{"compound": "trigonal FePb2C6N6", "space_group": "P-3, No. 147", "system": "2D form, 2 layers", "method": "LDA+U", "CBM depth below vacuum [eV]": 1.32}